Computed values

At the rSCAN level, MoAl (Cmmm) (uniaxial strain ε = +4.5% along [100]) (remark: doubtful) shows a mean carrier speed at the Fermi energy of 6.319 10⁵ m/s.

According to DFT (r2SCAN), RuCo (R3̄m) (with the lattice vectors of RuIr) has a net magnetization of 1.51 μB per atom.

According to DFT-PBEsol, wurtzite aluminum nitride (with the lattice vectors of WN) has a mean NN distance of 1.784 Å and an average distance from the Al site to its 4 nearest neighbors of 1.982 Å.

According to SCAN, CdMnZnS₃ (Imm2) (+1.5% biaxial strain parallel to (001)) has a net magnetization of 0.00 μB per atom.

According to DFT-PBEsol, ordered SnS₀.₅Te₀.₅ (Cm) has a theoretical bandgap of 0.00 eV.

According to rSCAN, Pb₃Nb₂SnO₉ (Pm) has a mean atomic volume of 15.5 Å3/atom.

According to GFN1-xTB (tight binding), BeGa₂O₄ (P2₁/m) (+2.4% biaxial strain parallel to (001)) has an E_strain of 7.756 meV atom⁻¹ and a mean in-plane stress σ∥ (positive = tensile) of 4.304 GPa.

At the hybrid DFT (HSE06) level, Mg2Cd4ZnS7 (R-3m) (+2% biaxial strain in the (0001) plane) shows a theoretical bandgap of 1.44 eV.

At the DFT-PBE level, HgMn3Te4 (P-3m1) (no spin) (remark: doubtful) shows an energy relative to the FM-initialized state of 510.9 meV per Mn atom.

At the vdW-DF-C09 level, Ba3LaTaAl3O12 (Amm2) shows a theoretical bandgap of 0.00 eV.

At the PET-MAD-S 1.6 (machine-learned potential) level, Cs₂SiF₆ (cesium hexafluorosilicate) (Fm3̄m) shows a G_VRH of 6.55 GPa, a Hill Young's modulus EH of 17.73 GPa, a C11 of 29.62 GPa, a C12 of 15.23 GPa, a C44 of 6.16 GPa and a Poisson's ratio (Hill) of 0.352.

According to PET-OMat-S+D3(BJ) (machine-learned potential), InGaSeTe (P-6m2) (-0.5% biaxial strain in the (0001) plane) (remark: without LO-TO splitting) has a highest-frequency Γ mode without LO–TO splitting of 273 cm-1.

At the revTPSS level, ordered Sc₀.₂₅In₀.₅Ga₀.₂₅N (Cm) (remark: doubtful) shows a harmonic mean of the directional hole effective masses of 1.229 m_0.

At the PET-MAD-S 1.6 (machine-learned potential) level, rutile germanium dioxide (external pressure of 9 GPa) shows a lowest zone-centre optic mode frequency (negative when imaginary) of 155.0 cm-1.

At the DFT-PBE level, ordered Sb₀.₅PAs₀.₅Ga (Imm2) shows a unit cell dimension a of 3.919 Å, a unit-cell edge length b of 14.11 Å, a lattice parameter c of 5.169 Å, a crystal density of 4.626 g cm⁻³, a mean NN distance of 2.471 Å and a d_min(P–first shell) of 2.361 Å.

According to DFT-PBE, Mg₄Mn₁₂CdGa₁₂ (I4̄3m) has a net magnetization of 1.27 μB per atom.